Calculated properties

The (110) surface of ScPdZnAl (space group F-43m) (9.0 Å film) was studied in DFT (LDA) (remark: doubtful: it includes the strain energy of another functional's geometry), where its specific surface energy equals 1.78 J m-2. Within SevenNet-0 (machine-learned potential), the rhombohedral In2O3 (0001) surface (9.7 Å thick layer) is found to have a specific surface energy of 0.96 J m-2. The (110) surface of LiGaSe2 (space group I-42d) (8.3 Å film) was studied in DFT-PBEsol, where its specific surface energy equals 0.45 J m-2. the hexagonal Hg (11-20) surface (space group No. 194) (21.1 Å thick layer) was studied in DFT-PBE (remark: doubtful: it includes the strain energy of another functional's geometry), where its specific surface energy equals -0.02 J m-2. the orthorhombic Ti3Co2NiSi3 (110) surface (space group No. 38) (5.2 Å thick layer) was studied in DFT (r2SCAN) (remark: doubtful: it includes the strain energy of another functional's geometry), where its specific surface energy equals 2.74 J m-2. The (110) surface of B2 NiAl (space group Pm-3m) (8.2 Å film) was studied in DFT (r2SCAN) (remark: doubtful: it includes the strain energy of another functional's geometry), where its specific surface energy equals 1.80 J m-2. the orthorhombic ZrRuSi2 (010) surface (space group No. 26) (14.1 Å thick layer) was studied in DFT-PBE (remark: doubtful: it includes the strain energy of another functional's geometry), where its specific surface energy equals 2.48 J m-2. the orthorhombic NbVO5 (100) surface (space group No. 31) (3.7 Å thick layer) was studied in DFT (r2SCAN) (remark: doubtful: it includes the strain energy of another functional's geometry), where its specific surface energy equals 0.56 J m-2.